crystal, symmetry, case, theory, remark, result
(0001) LaF3, -, "reaction LaI2* + F* + SiI4(g) → LaI3* + SiFI3(g) at a top La atom (originally bonded to 9 F), cell area 1.33 nm²", r²SCAN+rVV10, not checked against measurements, ligand uptake energy (negative = exothermic) -0.65 eV
cubic Cu, "Fm-3m, #225", "freestanding 1.24-nm-thick (111)-oriented thin film, 6 atomic layers thick, top surface covered by an ordered fluorine overlayer at 9 atoms nm⁻², T = 300 K, current ∥ [1-21]", PBEsol on rescaled r²SCAN geometries, not checked against measurements, width-normalized ballistic conductance at ΔE_F = -0.2 eV 14.6 G₀/nm; width-normalized ballistic conductance at ΔE_F = -0.1 eV 15.2 G₀/nm; width-normalized ballistic conductance at ΔE_F = +0.1 eV 15.5 G₀/nm; width-normalized ballistic conductance at ΔE_F = +0.2 eV 15.9 G₀/nm
"TiN(111), with a full layer of O in the places of the next N, and H on one O in three", -, "surface O atom (bonded to 3 Ti, and to Al of the adsorbate; 0.1 Å above the adsorbate-free surface's top heavy atom) beside intact adsorbed AlMe2Cl, coverage 1.08 per nm²", r²SCAN+rVV10, an idealized termination, O-Ti bond distance 2.09 Å; distance from surface O to the bonded Al atom of the adsorbate 1.87 Å
amorphous Si3N4 with 4.3 NH2 and 4.3 NH per nm², -, "bis(ethylcyclopentadienyl)ruthenium adsorbed, 1.16 nm² cell", transition-state theory on ωB97M-V//r²SCAN+rVV10, not checked against measurements; crowded by its periodic images; one patch of a glass that a learned potential made; the slab has a lower form, "Arrhenius desorption activation energy of the intact molecule at 250 °C 0.93 eV; 150 °C rate constant for desorption as the intact molecule, as log10(k/s⁻¹) 6.5; 250 °C rate constant for desorption as the intact molecule, as log10(k/s⁻¹) 8.6; 350 °C rate constant for desorption as the intact molecule, as log10(k/s⁻¹) 10.0; 450 °C rate constant for desorption as the intact molecule, as log10(k/s⁻¹) 11.1"
a-InGaZnO4 at a low density of 5.24 g/cm³, -, "O atom (bonded to 1 Ga and 3 Zn; 2.97 Å from the defect) at interstitial H (charge +1; as a hydroxyl; nearest metals Zn at 2.4 Å, In at 2.6 Å, Zn at 2.6 Å, Zn at 2.8 Å and In at 2.9 Å)", LAK on r²SCAN geometries, "such values missed their lab check; a learned potential made the glass; the sign means little, as η is near 1", ¹⁷O quadrupole coupling C_Q (eQV_zz/h) -2.36 MHz
wurtzite ZnO, -, "Sn_Zn–V_Zn center, charge +1, spin 1/2, about C1 symmetry, nucleus: Zn with 4 O at 1.93 to 2.00 Å, 2.0 Å from the atom with the most spin", HSE, -, C_Q(⁶⁷Zn) 17.9 MHz; η_Q 0.42; site spin magnetisation (Voronoi-cell integration) 0.005 electrons; s-orbital spin population in the atom's PAW sphere -0.005 electrons; atomic p spin population ρ_p (PAW sphere) -0.006 electrons; atomic d spin population ρ_d (PAW sphere) 0.016 electrons
RhAl, Pm-3m, "randomly placed Cl atoms on Rh sites, 2.8 per 100 lattice sites, or 6% of the Rh sites", r²SCAN on PBEsol geometries, many defects may have changed form on relaxing, approximate Rh share of the projected DOS at the Fermi level 93 %; approximate Al share of the projected DOS at the Fermi level 5 %; approximate Cl share of the projected DOS at the Fermi level 2 %
amorphous Al2O3 surface with an OH density of 7.2 nm⁻², -, "tricarbonyl(cycloheptatriene)molybdenum adsorbed on a full inhibitor layer of ethanol (bound by EtOH + OH* → C2H5O* + H2O; 5.4 per nm²), supercell area of 1.11 nm²", r²SCAN+rVV10, not checked against measurements; one patch of a glass that a learned potential made; the slab has a lower form, non-dissociative adsorption energy (negative if bound) -0.68 eV
reactant complex of the gas-phase ligand exchange Ni(CH2CHCH2)Cp + Al(CH3)3 → Ni(CH2CHCH2)(CH3) + Al(CH3)2Cp, -, spin multiplicity 1, ωB97X-D3(BJ), -, length of the Ni–C bond that is cleaved in the reaction 2.09 Å; Ni-C MBO (bond broken on reaction) 1.83; length of the Al–C bond that is cleaved in the reaction 1.97 Å; Al-C MBO (bond broken on reaction) 1.06; distance between the Ni and C atoms that become bonded in the reaction 3.64 Å; Mayer bond order of the Ni–C bond formed in the reaction 0.00
"0.781 at.% Ga-substituted Si (Fd-3m, impurity density 3.9×10²⁰ cm⁻³)", -, "neutral dopants arranged periodically, fixed undoped r2SCAN cell, without spin-orbit interaction", LAK on r²SCAN geometries, not checked against measurements, "shift of the valence band maximum on doping, referenced to the host atomic cores 0.093 eV; unfolded weight at the valence band edge E_v 91 %; Ga character of the VBM 4.6 %; CBM shift upon doping, with host-core alignment 0.030 eV; retained spectral weight at the conduction band minimum (CBM) 99 %; proportion of the CBM wavefunction residing on Ga 0.5 %"
"NiSi(010) (Pnma, b < a and b < c) with 3.5 Cl atoms per nm² adsorbed on the clean surface", -, "reaction Cl(g) → Cl(surface), cell area 1.13 nm²", r²SCAN+rVV10, not checked against measurements; the starting surface has a lower form, "cumulative average reaction energy up to this coverage, starting from zero -3.79 eV"
fcc Au, -, r²SCAN geometry, r²SCAN, -, v_F (Fermi-surface average) 14.5 ×10⁵ m/s
dissociation step *CCHNCC → *CCHNC + *C on the (111) facet of Ni, -, -, harmonic transition-state theory on rev-vdW-DF2, this method missed its lab check on barriers, "log10 k_fwd (s⁻¹) at 200 °C -0.9; log10 k_fwd (s⁻¹) at 300 °C 1.5; log10 k_fwd (s⁻¹) at 400 °C 3.2; log₁₀(k_−1/s⁻¹), reverse step, per site with θ = 1 for each reacting adsorbate, T = 300 °C 4.4"
dissociative electron capture by gaseous SnH(CF3) to give Sn(CF3) + H⁻, -, -, B2GP-PLYP-D3(BJ)//ωB97X-D3(BJ), not checked against measurements, thermochemical threshold E_th(0 K) 1.99 eV
Br_S point defect in suspended monolayer 1T-ZrS2, -, -, HSE, -, ground-state charge for electron chemical potential at midgap 1 e; largest stable q (signed) 1 e; lowest thermodynamically stable charge state 0.00 e
α-cristobalite SiO2(101) with a surface fluorine density of 4.9 nm⁻², -, "etch step (*O)SiF3 + CF2(g) → SiF3-CF2-*O (CF2 inserting into the Si-O back bond; once the site has reacted with 2 HF), in-plane cell area of 1.63 nm²", HSE06-D3(BJ)//r²SCAN+rVV10 with a CCSD(T) cluster correction, r2SCAN+rVV10 missed its lab check on barriers, E_act (adsorbed reactants → TS) 1.31 eV; transition-state energy relative to the separated reactants 0.88 eV; reverse activation energy 1.51 eV